First-principles data

r2SCAN on r2SCAN+rVV10 geometries gives an F atom (bonded to Si of the surface; F-surface Si 1.58 Å) of reacted SF6 (split into F2S (on N) and 4 × F (on Si)) on bare β-Si3N4(0001) (coverage 0.67 per nm²) (remark: the surface is metastable, as it has a lower form; other products may be lower) a ground-state partial charge on F from Bader analysis of -0.84 e, a Bader charge on F in the core-hole state, including the charge of the hole of -0.01 e and a gain in QTAIM electron population of the adsorbate due to the core hole (exaggerates the charge transfer) of 0.18.
r2SCAN on r2SCAN+rVV10 geometries predicts that a surface F atom (bonded to Hf; accepting an H bond from N; 1.7 Å below the adsorbate-free surface's top heavy atom) beside intact adsorbed N2H4 on HfO2 (amorphous, 6.7 surface F per nm²) (coverage 0.84 per nm²) (remark: one small patch, and a learned potential made the glass; the surface is metastable, as it has a lower form; a bond of the surface opens) has a ground-state partial charge on F from Bader analysis of -0.77 e and a Bader charge on F in the core-hole state, including the charge of the hole of 0.01 e.
r2SCAN meta-GGA predicts that the S_C-F_i complex in 4H-SiC (#186) (4H polytype, charge -1, on the C site with 4 Si at 1.88 to 1.90 Å, atom: F with 3 Si at 1.88 to 1.93 Å, 5 C at 2.29 to 2.35 Å and 1 S at 2.32 Å, part of the defect) has a ground-state q_Bader(F) of -0.96 e.
r2SCAN on r2SCAN+rVV10 geometries predicts that an F atom (in F4S, which has no bond to the surface; bonded to S; F-S 1.55 Å; one of 2 alike) of reacted SF6 (split into F4S (with no bond to the surface) and 2 × F (on Si)) on Si(100)-(2×1), with one F on each dimer atom (coverage 0.85 per nm²) (remark: other products may be lower) has a ground-state partial charge on F from Bader analysis of -0.66 e.
r2SCAN on r2SCAN+rVV10 geometries predicts that an F atom (in F5W; bonded to W; accepting an H bond from O; one of 5 alike) of the adsorbed product of the step O-H* + WF6 → O-WF5* + HF on α-quartz SiO2(10-10) (vicinal silanol density 7.6 nm⁻²) (coverage 0.76 per nm²) (remark: the product may have lower forms) has a ground-state partial charge on F from Bader analysis of -0.63 e, a Bader charge on F in the core-hole state, including the charge of the hole of 0.04 e, a gain in QTAIM electron population of the adsorbate due to the core hole (exaggerates the charge transfer) of 0.17 and a peak-to-peak variation of the initial-state fluorine 1s shift among like atoms of 0.46 eV.
r2SCAN on r2SCAN+rVV10 geometries gives an F atom (bonded to S; F-S 1.54 Å) of intact adsorbed SF4 on bare α-Al2O3(0001) (coverage 0.73 per nm²) (remark: partly dissociated, with a bond stretched by over 18%; at best metastable, as a reacted form is lower; less sure, as electrons probably drifted into a level that the hole pulls down) a Bader charge on F in the core-hole state, including the charge of the hole of 0.02 e and a gain in QTAIM electron population of the adsorbate due to the core hole (exaggerates the charge transfer) of 0.37.